α-cristobalite SiO2(101) with 4.9 single silanols per nm², reaction O-V(C5H5)* + H2O → O-V(OH)* + CpH (co-reactant's ligand exchange; following O-H* + VCp2 → O-V(C5H5)* + CpH; the grafted V is bonded to one O and one OH of the surface), 1.63 nm² cell
functional: r2SCAN+rVV10
remark: this method missed its lab check on barriers; a lower path may exist
ΔE‡ (from the adsorbed state): 1.14 eV
apparent barrier referenced to separated reactants: 0.17 eV
reverse barrier from an intermediate: 0.90 eV
overall kinetic barrier for reaction and desorption (largest cumulative climb between any state and a later one): 1.93 eV

otherwise bare Ge(001)-(2×1), reaction SH* → S* + H* (decomposition of an adsorbed fragment; the group's H moves to a surface Ge atom that is two bonds from its site, and its S atom bonds to a surface Ge atom that is bonded to its site) at the two atoms of one dimer (Ge-SH and Ge-H), 2.56 nm² cell
functional: HSE06-D3(BJ)//r2SCAN+rVV10
remark: r2SCAN+rVV10 missed its lab check on barriers; may be too high, as neighbouring dimers tilt alike at a saddle
E_a: 1.28 eV
reverse reaction barrier: 1.22 eV